Q: What does GGA-PBEsol give for Ga3RuZr2 (P6_3/mmc)?
A: The average DOS within approximately ±0.4 eV of the Fermi level is 0.725 states/eV per atom.

Q: What does HSE06 give for Hg substituting for Al (4-fold site) in SnAl5Sr2Ba3 (P-6m2) (1 in every 20 substituted)?
A: The average DOS within approximately ±0.4 eV of the Fermi level is 0.331 states/eV per atom.

Task: estimate the HSE06 result for La substituting for Sr in Sn4InCu3Sr2 (C222) (1 in every 6 substituted).
Answer: average DOS within approximately ±0.4 eV of the Fermi level 0.237 states/eV per atom

Task: estimate the HSE06 result for C15 Fe2Yb.
Answer: average DOS within approximately ±0.4 eV of the Fermi level 0.829 states/eV per atom, spin polarization P close to the Fermi level -77.89 % and maximum local spin moment 2.793 μB

Q: What does WC give for Cu substituting for Pt in ZrPtSi (P63mc) (1 in 12)?
A: The average DOS within approximately ±0.4 eV of the Fermi level is 0.306 states/eV per atom.

Q: What does GGA-PBEsol give for Ta substituting for Y in YMg2 (I4_1/amd) (1 in every 8 substituted)?
A: The average DOS within approximately ±0.4 eV of the Fermi level is 0.956 states/eV per atom.

Task: estimate the HSE06 result for fluorite-type NiSi2.
Answer: average DOS within approximately ±0.4 eV of the Fermi level 0.231 states/eV per atom

Q: What does r²SCAN give for Zr10Cu4InGa (Cmmm)?
A: The average DOS within approximately ±0.4 eV of the Fermi level is 0.834 states/eV per atom and the alloy formation enthalpy from the I4/mmm parent compounds Zr5Cu2In and Zr5Cu2Ga is 4.564 meV/atom.